| Formula | System | Functional | Remark | Vacuum level (VL) shift due to the adsorbate, referenced to the adsorbate-free surface [eV] |
|---|---|---|---|---|
| α-cristobalite SiO2(101) with 4.9 single silanols per nm² | intact adsorbed SiCl2, coverage 0.61 per nm² | r2SCAN on r2SCAN+rVV10 geometries | at best metastable, as a reacted form is lower | 0.34 |
| fluorinated monoclinic HfO2(-111), with 18.3 F per nm² | intact adsorbed MeOH, coverage 0.76 per nm² | r2SCAN on r2SCAN+rVV10 geometries | the surface is metastable, as it has a lower form; a bond of the surface opens | -0.52 |
| Si(100)-2×1 surface saturated with H–Si–Si–OH dimers, all oriented the same way within a row | reacted ClF3 (split into Cl (on Si) and 3 × F (on Si)), adsorbed at an areal density of 0.85/nm² | r2SCAN on r2SCAN+rVV10 geometries | other products may be lower | 0.56 |